Simulation summary

r2SCAN+rVV10 run on CsDy(C₂O₄)(SO₄)·H₂O (P2₁/c) (remark: 4f levels left out) finished: E above hull = 11 meV/atom, volumetric mass density = 3.96 g/cm^3
r²SCAN run on rhombohedral CuS₄Ti₂ finished: electron occupation of the 3d subshell per copper atom = 9.6, band center ε_3d − EF of occupied Cu states = -2.92 eV, electron occupation of the 3d subshell per titanium atom = 2.7, band center ε_3d − EF of occupied Ti states = -3.25 eV, electron occupation of the 3p subshell per sulfur atom = 4.7, band center ε_3p − EF of occupied S states = -4.03 eV
r²SCAN run on SrMgAu4Zn2 (R-3m) finished: wavelength of the dip in reflectivity = 470 nm, reflectivity at the bottom of the spectral dip = 57 %
r²SCAN run on Cu₃Ge₂Sc (C2/m) finished: plasma frequency = 4.12 eV, root mean square (RMS) electron velocity on the Fermi surface = 5.88 ×10⁵ m/s, λ × ρ0 = 18.0 ×10⁻¹⁶ Ω m², ωp,min = 2.84 eV, maximum plasma frequency = 5.01 eV, product of bulk resistivity and mean free path (ρ0λ) along the optimal axis = 12.7 ×10⁻¹⁶ Ω m²